## Rb₃TaO₄ (space group Pnma)
DFT (r2SCAN) results
clamped-ion permittivity ε_∞ computed with the r2SCAN functional: 2.61

## CaCd₂P₂ (space group P3̄m1)
DFT (r2SCAN) results
clamped-ion permittivity ε_∞ computed with the r2SCAN functional: 9.89

## Ba₂WO₅ (space group Pnma)
DFT (r2SCAN) results
clamped-ion permittivity ε_∞ computed with the r2SCAN functional: 4.22

## CuHg₂GaS₄ (space group I4̄)
DFT (r2SCAN) results
clamped-ion permittivity ε_∞ computed with the r2SCAN functional: 10.82

## Sr24BiSb7(BO3)8 (space group P-3m1)
DFT (r2SCAN) results
clamped-ion permittivity ε_∞ computed with the r2SCAN functional: 4.78

## Ho3ONSe2 (space group C2/m)
DFT (r2SCAN) results
clamped-ion permittivity ε_∞ computed with the r2SCAN functional: 6.00

## Sc2GeTe4 (space group Fd-3m)
DFT (r2SCAN) results
clamped-ion permittivity ε_∞ computed with the r2SCAN functional: 17.79

## thortveitite-type Ca₂As₂O₇
DFT (r2SCAN) results
clamped-ion permittivity ε_∞ computed with the r2SCAN functional: 2.89

## CdSb2S4 (space group C2/m)
DFT (r2SCAN) results
clamped-ion permittivity ε_∞ computed with the r2SCAN functional: 9.07

## beta-NaFeO2-type ZnGeN₂
DFT (r2SCAN) results
clamped-ion permittivity ε_∞ computed with the r2SCAN functional: 5.54

## AgZnGaS₃ (space group C222₁)
DFT (r2SCAN) results
clamped-ion permittivity ε_∞ computed with the r2SCAN functional: 6.00

## PtSiSb (space group Pbca)
DFT (r2SCAN) results
clamped-ion permittivity ε_∞ computed with the r2SCAN functional: 26.16

## LaAg₅F₈ (space group I4̄m2)
DFT (r2SCAN) results
clamped-ion permittivity ε_∞ computed with the r2SCAN functional: 3.29

## AgMg₂AlSe₄ (space group I4̄2m)
DFT (r2SCAN) results
clamped-ion permittivity ε_∞ computed with the r2SCAN functional: 5.05

## Ga4Al2O9 (space group P-3c1)
DFT (r2SCAN) results
clamped-ion permittivity ε_∞ computed with the r2SCAN functional: 3.66

## GeSe2 (space group Fdd2)
DFT (r2SCAN) results
clamped-ion permittivity ε_∞ computed with the r2SCAN functional: 6.15

## scheelite-type BaMoO4 (space group I41/a)
DFT (r2SCAN) results
clamped-ion permittivity ε_∞ computed with the r2SCAN functional: 3.43

## Li₃Ba₂TaN₄ (space group C2/c)
DFT (r2SCAN) results
clamped-ion permittivity ε_∞ computed with the r2SCAN functional: 5.35

## Cu₂GeTeS₂ (space group Imm2)
DFT (r2SCAN) results
clamped-ion permittivity ε_∞ computed with the r2SCAN functional: 11.92

## Cs₃Ca₂Br₇ (space group I4/mmm)
DFT (r2SCAN) results
clamped-ion permittivity ε_∞ computed with the r2SCAN functional: 2.74

## ordered Mg₀.₇₅Hg₀.₂₅Te (space group I4̄2m)
DFT (r2SCAN) results
clamped-ion permittivity ε_∞ computed with the r2SCAN functional: 6.15

## InGa3O6 (space group P-1)
DFT (r2SCAN) results
clamped-ion permittivity ε_∞ computed with the r2SCAN functional: 3.84

## RbLuSe₂ (space group R3̄m)
DFT (r2SCAN) results
clamped-ion permittivity ε_∞ computed with the r2SCAN functional: 5.05

## Sr₃As₄ (space group Fdd2)
DFT (r2SCAN) results
clamped-ion permittivity ε_∞ computed with the r2SCAN functional: 9.70